DFT results

We ran rev-vdW-DF2//r2SCAN+rVV10 on bis(tert-butylimido)bis(dimethylamido)molybdenum adsorbed on a full inhibitor layer of bis(dimethylamino)dimethylsilane (bound by SiMe2(NMe2)2 + H* → SiC4H12N* + C2H7N; 2.1 per nm²), less one molecule per cell, on amorphous SiO2 film surface with an areal OH density of 4.1/nm² (lateral cell area: 1.45 nm²) (remark: not checked against measurements; one patch of a glass that a learned potential made; the reference layer relaxed to a lower form; the slab has a lower form) and found that its molecular adsorption energy (negative if bound) is -0.82 eV.

When (cyclopentadienyl)tris(dimethylamido)hafnium adsorbed on a full inhibitor layer of butanoic acid (bound by nPrCOOH → C4H7O2* + ½ H2; 6.3 per nm²) on bare Ru(0001) (1.57 nm² cell) is calculated with optB88-vdW//r2SCAN+rVV10 (remark: not checked against measurements), the molecular adsorption energy (negative if bound) is -0.81 eV.